Calculated properties

At the PBE+D3(BJ) level, Ga-site Si in ordered In0.5Ga0.5Se (R3m, #160) (sublattice concentration 1/7) shows a cell parameter a of 3.900 Å, a cell parameter along the c axis of 24.26 Å, an average distance from the impurity site to the 4 nearest atoms of 2.436 Å and a per-atom volume change ΔV/V_0 of -0.293 %.